NbMo2 (Fmmm)
functional: PET-MAD-S 1.6 (machine-learned potential)
V/N: 16 Å³ per atom

A15 trimolybdenum silicide (Pm-3n, #223), neutral interstitial oxygen atom, 32 atoms per supercell
functional: GGA-PBEsol
maximum change in position of a host atom: 0.444 Å

In$_{2}$AlPSb$_{2}$ (P3m1, #156)
functional: DFT-LDA
theoretical energy band gap: 0.0 eV

Al2B2SbP3 (Fmm2)
functional: MACE-MPA-0 (machine-learned potential)
Hill-averaged shear modulus G$_{H}$: 36.13 GPa
Young's modulus (Voigt–Reuss–Hill average): 95.23 GPa
largest normal-mode wavenumber at the simulation cell's Brillouin-zone center: 446.6 cm-1
AlBSb$_{2}$–AlBP$_{2}$ mixing energy (P-4m2 endmembers as reference): 11.31 meV per atom
ν$_{VRH}$: 0.318
Vickers hardness (empirical model): 5.456 GPa

Hf$_{3}$N$_{2}$ (11-20) surface (R3m, #160), 8.0 Å slab
functional: GGA-PBE
electronic density of states near the Fermi level (within about 0.2 eV): 0.640 states/eV per atom

PdTeSe (P3m1, #156), carbon substitutional on selenium, 1 out of 9
functional: r2SCAN meta-GGA
ΔE$_{sub}$: 4.6 eV

Mg$_{2}$SiGeO$_{6}$ (Cm, #8), neutral magnesium vacancy (6-fold site), vs. pure elements, 30 atoms/cell
functional: GGA-PBEsol
remark: doubtful: it includes the strain energy of another functional's geometry
formation enthalpy: 8.3 eV

R8 Si (R-3), (10-10) surface, 8.9 Å film, hydrogen-capped
functional: DFT-LDA
ionization energy: 4.8 eV

zinc-blende InSb (F-43m), (110) surface, 11.7 Å film
functional: GGA-PBE
EA: 4.0 eV
experiment: electron affinity = 4.59 eV (single crystal, (110) face, photoelectric threshold minus gap)

ScGaN$_{2}$ (P2/m, #10)
functional: GGA-PBE
remark: doubtful: it includes the strain energy of another functional's geometry
E$_{f}$: -0.9 eV per atom

ScInGa$_{2}$O$_{6}$ (R3, #146)
functional: GGA-PBE
theoretical energy band gap: 2.6 eV

ScGaAlN3 (P3m1)
functional: HSEsol
theoretical energy band gap: 2.5 eV

HfSnS$_{4}$ (Imma, #74), bromine substitutional on sulfur (next to 2 Hf and 1 Sn), 1 out of 16
functional: r2SCAN meta-GGA
a-axis length: 7.343 Å
unit cell dimension b: 7.345 Å
cell parameter along the c axis: 10.71 Å
average bond length at the dopant site (3 nearest neighbors): 2.884 Å
ΔV/V (per-atom volumes): 2.498 %

hafnon (hafnium silicate)
functional: HSE06 hybrid DFT
theoretical minimum direct band gap: 7.571 eV

AuNiSb$_{2}$ (11-20) surface (P-3m1, #164), 4.2 Å slab
functional: optB88-vdW
remark: doubtful
electronic density of states near the Fermi level (within about 0.2 eV): 0.580 states/eV per atom

InB$_{2}$AlP$_{4}$ (Amm2, #38)
functional: PBEsol0
theoretical energy band gap: 1.8 eV

GaAlPSb (P3m1, #156)
functional: GGA-PBE
E$_{f}$: -0.3 eV per atom

KMgP (Cmme, #67), barium substitutional on potassium, ε$_{biaxial}$ = -4.5%, strain plane (110) in the ordered-cell basis, doping level 1/8
functional: GGA-PBEsol
theoretical largest eigenvalue gap in the neighborhood of the Fermi level: 1.514 eV
theoretical E$_{LUMO}$ − E$_{HOMO}$: 0.000 eV

Ga5P2As3 (Cm), neutral Ga-on-P antisite, 30-atom cell, from the pure elements
functional: PET-OMat-S+D3(BJ) (machine-learned potential)
formation enthalpy: 2.3 eV

Al$_{2}$PAs (Pmn2$_{1}$, #31), neutral aluminum vacancy (next to 3 As and 1 P), 32 atoms per supercell
functional: r2SCAN meta-GGA
remark: doubtful: the moment doesn't fit the electron count, so bands are partly filled on this k-mesh
total magnetic moment per cell: 2.778 μ_B
maximum site-projected spin moment: 0.278 μ_B

Ag6GaSn (P-6m2)
functional: r2SCAN meta-GGA
V/N: 18 Å³ per atom

TaSiC2 (P63mc), (11-20) surface, 6.4 Å film
functional: GGA-PBEsol
theoretical energy band gap: 0.0 eV

GeSiO$_{4}$ (010) surface (Cmmm, #65), 12.4 Å slab
functional: rev-vdW-DF2
ionization energy: 8.0 eV

PbPTe$_{3}$, selenium substitutional on phosphorus in a sheet, 1 out of 6
functional: r2SCAN meta-GGA
EA: 4.6 eV